First-principles data

Calculations on gaseous OsOF⁺ (singlet, cation of: fluorooxoosmium) with PBE0-D3(BJ)//ωB97X-D3(BJ) (remark: a ground state's spin is unsure) yield a relative electronic energy of the triplet (singlet = 0) of -0.02 eV.

With r2SCAN-D4//ωB97X-D3(BJ), we obtain for gaseous NClBr⁺ (singlet, cation of: bromochloronitrogen) a relative electronic energy of the triplet (singlet = 0) of 0.29 eV.

Calculations on gaseous RuH(PF3)2⁻ (singlet, anion of: hydridobis(trifluorophosphine)ruthenium) with r2SCAN-D4//ωB97X-D3(BJ) yield a relative electronic energy of the triplet (singlet = 0) of 0.40 eV.

Calculations on gaseous La(OH) (name: hydroxolanthanum) with ωB97M-V//ωB97X-D3(BJ) yield a relative electronic energy of the triplet (singlet = 0) of 0.36 eV.

Calculations on gaseous Ru(NH2)3⁺ (singlet, cation of: triamidoruthenium) with PBE0-D3(BJ)//ωB97X-D3(BJ) (remark: a ground state's spin is unsure) yield a relative electronic energy of the triplet (singlet = 0) of -0.06 eV.

With PBE0-D3(BJ)//ωB97X-D3(BJ), we obtain for gaseous La(NH2)2⁻ (singlet, anion of: diamidolanthanum) a relative electronic energy of the triplet (singlet = 0) of 0.36 eV.

With r2SCAN-D4//ωB97X-D3(BJ), we obtain for gaseous HfBr(NMe2) (name: bromo(dimethylamido)hafnium) (remark: the spin-orbit correction may lower a closed shell slightly too much) a relative electronic energy of the triplet (singlet = 0) of 0.27 eV.

Calculations on gaseous PtBr3⁻ (singlet, anion of: platinum tribromide) with r2SCAN-D4//ωB97X-D3(BJ) yield a relative electronic energy of the triplet (singlet = 0) of 0.25 eV.

With r2SCAN-D4//ωB97X-D3(BJ), we obtain for gaseous MoCl5(NHMe2)⁺ (singlet, cation of: pentachloro(dimethylamine)molybdenum) (remark: a ground state's spin is unsure) a relative electronic energy of the triplet (singlet = 0) of 0.41 eV.

With PBE0-D3(BJ)//ωB97X-D3(BJ), we obtain for gaseous Cu(CO)⁻ (singlet, in loosely held pieces, anion of: carbonylcopper) (remark: a ground state's spin is unsure) a relative electronic energy of the triplet (singlet = 0) of 0.29 eV.

With ωB97M-V//ωB97X-D3(BJ), we obtain for gaseous RhS2⁻ (singlet, anion of: rhodium disulfide) (remark: a ground state's spin is unsure; spin-contaminated; lacks the spin-orbit correction) a relative electronic energy of the triplet (singlet = 0) of 0.13 eV and an Eel(S = 2) − Eel(S = 0) of 0.59 eV.

Calculations on gaseous RuOF2 (name: difluorooxoruthenium) with r2SCAN-D4//ωB97X-D3(BJ) yield a relative electronic energy of the triplet (singlet = 0) of 0.02 eV.

With r2SCAN-D4//ωB97X-D3(BJ), we obtain for gaseous IrMeCl3⁺ (singlet, cation of: trichloro(methyl)iridium) a relative electronic energy of the triplet (singlet = 0) of 0.29 eV.

With ωB97M-V//ωB97X-D3(BJ), we obtain for gaseous MoO2(OH)⁻ (singlet, anion of: hydroxodioxomolybdenum) a relative electronic energy of the triplet (singlet = 0) of 0.25 eV.

With PBE0-D3(BJ)//ωB97X-D3(BJ), we obtain for gaseous Rh(C5Me5)(CO) (name: carbonyl(pentamethylcyclopentadienyl)rhodium) (remark: a ground state's spin is unsure) a relative electronic energy of the triplet (singlet = 0) of 0.04 eV.

With B2GP-PLYP-D3(BJ)//ωB97X-D3(BJ), we obtain for gaseous Pd(hfac)⁻ (singlet, anion of: (hexafluoroacetylacetonato)palladium) a relative electronic energy of the triplet (singlet = 0) of 0.74 eV.

With B2GP-PLYP-D3(BJ)//ωB97X-D3(BJ), we obtain for gaseous MoCl4(NEtMe)⁺ (singlet, cation of: tetrachloro(ethylmethylamido)molybdenum) (remark: the ion is at best metastable) a relative electronic energy of the triplet (singlet = 0) of 0.89 eV.

With r2SCAN-D4//ωB97X-D3(BJ), we obtain for gaseous Ru(C2H4)(CO) (name: carbonyl(ethylene)ruthenium) (remark: a ground state's spin is unsure) a relative electronic energy of the triplet (singlet = 0) of 0.19 eV.

Calculations on gaseous SOF⁻ (singlet, anion of: fluorooxosulfur) with B2GP-PLYP-D3(BJ)//ωB97X-D3(BJ) yield a relative electronic energy of the triplet (singlet = 0) of 0.37 eV.

Calculations on gaseous RuI4 (name: ruthenium tetraiodide) with ωB97M-V//ωB97X-D3(BJ) yield a relative electronic energy of the triplet (singlet = 0) of 0.32 eV and an Eel(S = 2) − Eel(S = 0) of 0.43 eV.

With B2GP-PLYP-D3(BJ)//ωB97X-D3(BJ), we obtain for gaseous WO(NMe2)⁺ (singlet, cation of: (dimethylamido)oxotungsten) (remark: a ground state's spin is unsure) a relative electronic energy of the triplet (singlet = 0) of 0.02 eV.

With ωB97M-V//ωB97X-D3(BJ), we obtain for gaseous Sc(OH)2⁻ (singlet, anion of: dihydroxoscandium) a relative electronic energy of the triplet (singlet = 0) of 0.71 eV.

Calculations on gaseous MoCpCl(CO)2 (name: dicarbonylchloro(cyclopentadienyl)molybdenum) with r2SCAN-D4//ωB97X-D3(BJ) (remark: a ground state's spin is unsure) yield a relative electronic energy of the triplet (singlet = 0) of 0.06 eV.

With B2GP-PLYP-D3(BJ)//ωB97X-D3(BJ), we obtain for gaseous TaHF3⁻ (singlet, anion of: trifluorohydridotantalum) a relative electronic energy of the triplet (singlet = 0) of 0.43 eV.